Computed values

Q: What does r2SCAN ΔSCF give for an O atom (of a hydroxyl; neighbours Zn at 1.97 Å (which has 4 O), In at 2.19 Å (5 O), In at 2.43 Å (4 O); H at 0.981 Å; 0.98 Å from the defect) at interstitial H (charge -1; as a hydroxyl; nearest metals Zn at 2.4 Å, In at 2.5 Å, In at 2.5 Å, In at 2.6 Å and Ga at 2.9 Å) in low-density amorphous InGaZnO4 (5.53 g/cm³) (remark: a learned potential made the glass; it may ionize in a larger cell; metals trap two of the electrons, and in HSE06 such forms are almost never as stable as charge +1; without the cell's charged background, about 0.2 eV higher per unit of positive charge)?
A: The O 1s core-level binding energy shift relative to the O average in the defect-free film is 1.38 eV.